DFT results

According to SOGGA, tetragonal Ag3GeS4 [#121] has a density of states within about 0.2 eV of the Fermi level of 0.668 states/eV per atom.
According to r2SCAN meta-GGA, GaAlInB2N5 [Cm] (-2.4% biaxial strain in the (001) plane) has a volume of 9.1 Å³ per atom.
At the DFT (PBEsol) level, rhombohedral ScZnAlO4 [#160] (-1.2% strain applied along the [0001] axis) shows a volume of 10.7 Å³ per atom.
At the BEEF-vdW level, Y4AuZn2Al [R-3m] (remark: doubtful: it includes the strain energy of another functional's geometry) shows a formation energy of -0.50 eV per atom.